Computed values

| compound | system | method | remark | result |
|---|---|---|---|---|
| product complex of the gas-phase protolysis Rh(CH2CHCHCH2)Cp + PH3 → Rh(CH2CHCHCH2)(PH2) + CpH | 2S+1 = 1 | ωB97X-D3(BJ) | - | ΔS(298 K, 1 bar) relative to separated reactants -165.5 J/(mol K); sum of Hirshfeld charges on the atoms of the first reactant 0.19 e |
| gas-phase TiH2Cl2 + SiH4 ligand-exchange product complex before dissociation into TiH3Cl and SiH3Cl | 2S+1 = 1 | ωB97X-D3(BJ) | - | ΔS(298 K, 1 bar) relative to separated reactants -143.1 J/(mol K); d(Ti–Si) of the additional bond between the reactants 2.60 Å; Mayer bond order (MBO) of the additional Ti–Si bond linking the reactants 0.41; d(Ti–H) of the additional bond between the reactants 1.87 Å; Mayer bond order (MBO) of the additional Ti–H bond linking the reactants 0.32; sum of Hirshfeld charges on the atoms of the first reactant -0.08 e |
| pre-reaction complex of the gas-phase protolysis YCl3 + HCOOH → Y(HCOO)Cl2 + HCl | 2S+1 = 1 | ωB97X-D3(BJ) | - | ΔS(298 K, 1 bar) relative to separated reactants -156.7 J/(mol K); sum of Hirshfeld charges on the atoms of the first reactant -0.19 e |
| the reactant complex of the gas-phase reaction Hf(CH3O)3Cp + SiH(OSiH3)3 → Hf(Si(OSiH3)3)(CH3O)3 + CpH | singlet; second reactant: a molecular model of a hydride; surface modeled: silica | ωB97X-D3(BJ) | - | ΔS(298 K, 1 bar) relative to separated reactants -241.8 J/(mol K); d(Hf–O) of the additional bond between the reactants 2.26 Å; Mayer bond order (MBO) of the additional Hf–O bond linking the reactants 0.32; d(O–Si) of the additional bond between the reactants 1.92 Å; Mayer bond order (MBO) of the additional O–Si bond linking the reactants 0.55; sum of Hirshfeld charges on the atoms of the first reactant 0.19 e |
| reactant complex of the gas-phase ligand exchange Ni(tmeda)Cl2 + SiH2I2 → Ni(tmeda)ClI + SiH2ClI | triplet; tmeda: tetramethylethylenediamine | ωB97X-D3(BJ) (ωB97X-V for some structures) | - | ΔS(298 K, 1 bar) relative to separated reactants -167.7 J/(mol K) |
| gas-phase WBr5 + Al(CH3)2Cl ligand-exchange product complex before dissociation into WBr4Cl and Al(CH3)2Br | in the doublet electronic state | ωB97X-D3(BJ) | - | ΔS(298 K, 1 bar) relative to separated reactants -194.0 J/(mol K); d(Br–Al) of the additional bond between the reactants 2.45 Å; Mayer bond order (MBO) of the additional Br–Al bond linking the reactants 0.58; sum of Hirshfeld charges on the atoms of the first reactant 0.05 e; spin density summed over the first reactant's atoms 1.00 |
| entrance-channel complex of the gas-phase abstraction reaction Nb(N(CH3)2)5 + H -> Nb(CH3NCH2)(N(CH3)2)4 + H2 | in the doublet electronic state | ωB97X-D3(BJ) | - | ΔS(298 K, 1 bar) relative to separated reactants -88.8 J/(mol K); d(Nb–H) of the additional bond between the reactants 1.79 Å; Mayer bond order (MBO) of the additional Nb–H bond linking the reactants 0.85; sum of Hirshfeld charges on the atoms of the first reactant 0.12 e; spin density summed over the first reactant's atoms 0.93 |
| intermediate of the gas-phase ligand exchange MnCp2 + AlH3 → MnHCp + AlH2Cp | sextet, with both the old and the new bonds | ωB97X-D3(BJ) | a ground state's spin is unsure | ΔS(298 K, 1 bar) relative to separated reactants -138.2 J/(mol K) |